Simulation summary

triclinic La₆CN₂ (P1̄)
functional: DFT (r2SCAN)
density of states within about 0.2 eV of the Fermi level: 0.823 states/eV per atom

tetragonal GaRh₆Hf (P4/mmm), neutral vacancy on the Rh sublattice (site 1 of 2), 32-atom supercell
functional: DFT (PBEsol)
density of states within about 0.4 eV of the Fermi level: 0.937 states/eV per atom

MgAl2S4 (I-42m)
functional: DFT (PBEsol)
elastic constant C33: 56.72 GPa
elastic constant C44: 22.71 GPa
Poisson's ratio (Hill average): 0.300

Ba3Ga2 (C2/c), (110) surface, 6.1 Å film
functional: DFT (r2SCAN)
work function: 2.2 eV

SnHfNb2S8 (P2/m), neutral Nb vacancy (site 1 of 2), 24-atom cell
functional: rVV10
remark: doubtful: the cell, or its vacuum, may be too small for this result
density of states within about 0.4 eV of the Fermi level: 0.480 states/eV per atom

orthorhombic AlAgSeS (I2₁2₁2₁)
functional: GAM
remark: doubtful: the cell is unstable against strain in DFT
shear modulus (Hill average): 19.63 GPa
Young's modulus (Hill average): 51.66 GPa
Poisson's ratio (Hill average): 0.316
longitudinal speed of sound in a polycrystal: 4.183 km/s
transverse speed of sound in a polycrystal: 2.170 km/s
elastic Debye temperature: 249.0 K

AlCrTaC, thin film exposing the (101̄0) face, ≈8-Å-thick layer with the outermost Al substituted by Si, indices in the ordered crystal's lattice basis
functional: hybrid DFT (HSE06)
net magnetic moment: 0.5 μB per atom

tetragonal Ir₅VNb₄ (P4/mmm)
functional: r2SCAN+SOC
density of states within about 0.2 eV of the Fermi level: 0.877 states/eV per atom

monoclinic Mo₃Ti₅C₂N₂ (C2), B-for-C substitution (next to 3 Mo and 3 Ti), sublattice concentration 1/6
functional: BEEF-vdW
substitution energy: 0.6 eV

rhombohedral Bi₃TaLi₁₂O₁₆ (R3m)
functional: DFT (PBEsol)
calculated band gap: 1.6 eV

tetragonal PbTl₄Te₃ (I4/mcm), Cl-for-Te substitution (8-fold site), sublattice concentration 1/12
functional: PET-OMat-S (machine-learned potential)
substitution energy: -1.0 eV

CoCuS₂, thin film exposing the (112̄0) face, ≈12-Å-thick layer with the outermost Co substituted by Zn, indices in the ordered crystal's lattice basis
functional: DFT (r2SCAN)
density of states within about 0.2 eV of the Fermi level: 0.449 states/eV per atom